Task: estimate the HISS result for the S_N substitutional at a three-Ga-backed N dangling-bond site near a Si3N4/polar-face GaN interface (N-face GaN(000-1)/Si3N4, interface no. 2, 1.0 Å on the GaN side) (remark: one site in one model; the defect moves or rebonds away from this site; not checked against measurements).
Answer: passivation reaction energy (negative if exothermic) exchanging atoms with orthorhombic S8 and N2 molecules (Fermi level at mid-gap of GaN) -0.72 eV